First-principles data

ScPtCuZn (I-4m2) (with the lattice vectors of ScPtPdZn) was studied in HSE06, where its calculated band gap equals 0.00 eV.
Within r2SCAN+D3(BJ), Te4As3PCl4 (P3m1) is found to have a highest zone-centre vibration of the computed cell of 293.9 cm⁻¹ and an energy of mixing from TeAsCl and TePCl in the P3m1 structure of -2.008 meV/atom.
Within rVV10, CaMg2NP (P4/mmm) is found to have a volume of 16.9 Å³ per atom.
MgNbVO2F8 (Cm) was studied in rVV10, where its lowest optical phonon at the zone centre (negative if imaginary) equals 41.86 cm⁻¹.